G0W0@r2SCAN gives As1 B3 P2 in No. 36 (start: r²SCAN) a minimum direct band gap E$_g$ (G0W0 on r2SCAN) of 1.86 eV and a r2SCAN-based G0W0 direct–fundamental gap difference of 0.00 eV. G0W0@r2SCAN gives ordered MgSe$_{0.5}$S$_{0.5}$ in No. 166 (start: r²SCAN) a minimum direct band gap E$_g$ (G0W0 on r2SCAN) of 4.65 eV and a r2SCAN-based G0W0 direct–fundamental gap difference of 0.77 eV. G0W0@r2SCAN gives ordered BeTe$_{0.25}$Se$_{0.75}$ in No. 31 (start: r²SCAN) a minimum direct band gap E$_g$ (G0W0 on r2SCAN) of 4.38 eV and a r2SCAN-based G0W0 direct–fundamental gap difference of 0.00 eV. G0W0@r2SCAN predicts that CaMg3O4 in R-3m (start: r²SCAN) has a minimum direct band gap E$_g$ (G0W0 on r2SCAN) of 7.42 eV and a r2SCAN-based G0W0 direct–fundamental gap difference of 0.00 eV. G0W0@r2SCAN predicts that chalcopyrite LiAlTe$_2$ (start: r²SCAN) has a minimum direct band gap E$_g$ (G0W0 on r2SCAN) of 3.62 eV and a r2SCAN-based G0W0 direct–fundamental gap difference of 0.00 eV. G0W0@r2SCAN predicts that BaGa4O7 in P63/m (start: r²SCAN) has a minimum direct band gap E$_g$ (G0W0 on r2SCAN) of 5.68 eV and a r2SCAN-based G0W0 direct–fundamental gap difference of 0.06 eV. G0W0@r2SCAN gives famatinite-type Ga$_{0.75}$Al$_{0.25}$As (start: r²SCAN) a minimum direct band gap E$_g$ (G0W0 on r2SCAN) of 1.84 eV and a r2SCAN-based G0W0 direct–fundamental gap difference of 0.00 eV. In experiments on Ga0.75Al0.25As (alloy, F-43m), the band gap is 1.81 eV (film, 300 K, direct, reflectivity). G0W0@r2SCAN gives O6 S1 Y2 in No. 15 a minimum direct band gap E$_g$ (G0W0 on r2SCAN) of 8.03 eV and a r2SCAN-based G0W0 direct–fundamental gap difference of 0.08 eV. G0W0@r2SCAN predicts that Cd2 Mg1 Se2 Te1 in No. 36 (start: r²SCAN) has a minimum direct band gap E$_g$ (G0W0 on r2SCAN) of 2.61 eV and a r2SCAN-based G0W0 direct–fundamental gap difference of 0.00 eV. G0W0@r2SCAN predicts that Al2 As2 Ca1 P2 Sr2 in No. 15 (start: r²SCAN) has a minimum direct band gap E$_g$ (G0W0 on r2SCAN) of 2.35 eV and a r2SCAN-based G0W0 direct–fundamental gap difference of 0.00 eV. G0W0@r2SCAN predicts that Al1 Cs1 Li1 Na1 O3 in No. 9 has a minimum direct band gap E$_g$ (G0W0 on r2SCAN) of 6.11 eV and a r2SCAN-based G0W0 direct–fundamental gap difference of 0.00 eV. G0W0@r2SCAN gives monoclinic As$_2$Se$_3$ (start: r²SCAN) a minimum direct band gap E$_g$ (G0W0 on r2SCAN) of 2.44 eV and a r2SCAN-based G0W0 direct–fundamental gap difference of 0.26 eV. Experiment gives As2Se3 (phase not stated) a smallest direct gap of 2.0 eV (single crystal, 300 K, optical absorption).